Crystal  Space group  System  Functional  Remark  Result
β-MgMoO4  C2/m  Ta atom occupying a Mg lattice site (Ta_Mg) (site 2 of 2), 1 in 4  PBEsol  -  total spin moment per cell 3 μB; maximum site-projected spin moment 0.390 μB
monoclinic Ba4NiSbO8  P2/m  Lu atom occupying a Ba lattice site (Lu_Ba) (site 2 of 2), 1 in 8  vdW-DF-cx  -  total spin moment per cell 3 μB; maximum site-projected spin moment 1.168 μB
cubic SrSiO3  Pm-3m  Y atom occupying a Sr lattice site (Y_Sr), 1 in 8  r2SCAN  doubtful  total spin moment per cell 0.407 μB; maximum site-projected spin moment 0.026 μB
orthorhombic Mn2FeGe3  Cmmm  neutral Ge monovacancy (V_Ge) (site 1 of 2), 36-atom cell  r2SCAN  doubtful  total spin moment per cell 39.63 μB
In4Ga3As7  P1  neutral As vacancy (site 2 of 7), 28-atom cell  PBEsol  doubtful  total spin moment per cell 0.301 μB; maximum site-projected spin moment 0.037 μB
Cd8S7Se  Pmm2  Cu substituting for Cd (site 2 of 6), 1 in 16  HLE16  -  total spin moment per cell 0.999 μB; maximum site-projected spin moment 0.247 μB
tetragonal zircon BiVO4  I41/amd  Re substituting for Bi, 1 in 6  LDA+U  -  total spin moment per cell 2 μB; maximum site-projected spin moment 1.346 μB
BaLaFeBiO6  Cm  neutral H interstitial, 30-atom cell  HSE06  -  total spin moment per cell 13 μB; maximum site-projected spin moment 4.052 μB
monoclinic K6Fe2O5  Cm  neutral O monovacancy (V_O) (site 3 of 3), 26-atom cell  r2SCAN  doubtful: the cell isn't fully relaxed  total spin moment per cell 0.000 μB; maximum site-projected spin moment 3.265 μB
Ga2TeSe  P-1  Cd substituting for Ga (site 3 of 4), 1 in 16  HSE06+D3(BJ)  doubtful  total spin moment per cell 0.500 μB; maximum site-projected spin moment 0.064 μB
rhombohedral CaMgSc4O8  R3m  neutral Sc monovacancy (V_Sc) (6-fold site), 28-atom cell  PBEsol  -  total spin moment per cell 3 μB; maximum site-projected spin moment 0.588 μB
tetragonal SnS2  I41/amd  Ru atom occupying a Sn lattice site (Ru_Sn), 1 in 8  PBEsol  doubtful: the moment doesn't fit the electron count, so bands are partly filled on this k-mesh  total spin moment per cell 1.324 μB; maximum site-projected spin moment 0.639 μB
cubic CaSiO3 perovskite  Pm-3m  Pd atom occupying a Ca lattice site (Pd_Ca), 25% Pd  PBE0-1/3  -  total spin moment per cell 2 μB; maximum site-projected spin moment 1.438 μB
delafossite AgGaO2  R-3m  Se atom occupying an Ag lattice site (Se_Ag), 1 in 7  r2SCAN+D3(BJ)-ATM  doubtful: the smearing may have much effect on the result  total spin moment per cell 0.098 μB; maximum site-projected spin moment 0.019 μB
tetragonal Cr2FeGaN  P4/mmm  neutral Fe monovacancy (V_Fe), 30-atom cell  HSE12s  -  total spin moment per cell 54.84 μB; maximum site-projected spin moment 3.190 μB
monoclinic PtGeS2Se  C2/m  P atom occupying a S lattice site (P_S) (2-fold site), 5% P  r2SCAN  -  total spin moment per cell 1 μB; maximum site-projected spin moment 0.450 μB
trigonal Mg2SiO4  P-3m1  Bi atom occupying a Mg lattice site (Bi_Mg) (site 2 of 2), 1 in 12  LDA  -  total spin moment per cell 1.001 μB; maximum site-projected spin moment 0.330 μB
rhombohedral HgZn5Te6  R3  neutral Zn-on-Te antisite (Zn_Te) (site 2 of 4), 24-atom cell  r2SCAN+D3(BJ)  doubtful: the moment doesn't fit the electron count, so bands are partly filled on this k-mesh  total spin moment per cell 0.667 μB; maximum site-projected spin moment 0.116 μB
tetragonal La2FeZnC  P4/mmm  Ni atom occupying a Zn lattice site (Ni_Zn), 1 in 6  PBEsol  doubtful  total spin moment per cell 0.300 μB
cubic Fr2AgGaF6  Fm-3m  Pb atom occupying a Ga lattice site (Pb_Ga), 1 in 4  EV93  doubtful: the moment doesn't fit the electron count, so bands are partly filled on this k-mesh  total spin moment per cell 0.743 μB; maximum site-projected spin moment 0.111 μB
ZnTeMoO6  P21212  V substituting for Mo, 1 in 4  r2SCAN+D3(BJ)  -  total spin moment per cell 1 μB; maximum site-projected spin moment 0.213 μB
B8 MgTe  -  Cr atom occupying a Mg lattice site (Cr_Mg), 1 in 24  PBEsol+SOC  -  total spin moment per cell 4.005 μB; maximum site-projected spin moment 3.624 μB; max. abs. orbital moment on a single atom 0.013 μB
orthorhombic La2HfO5  Cmcm  neutral Hf monovacancy (V_Hf), 48-atom cell  r2SCAN  -  total spin moment per cell 4 μB; maximum site-projected spin moment 0.843 μB
monoclinic BaAgCrTe3  P21/m  Na atom occupying a Ba lattice site (Na_Ba), 1 in 4  PBEsol  doubtful: the moment doesn't fit the electron count, so bands are partly filled on this k-mesh  total spin moment per cell 11.59 μB; maximum site-projected spin moment 3.070 μB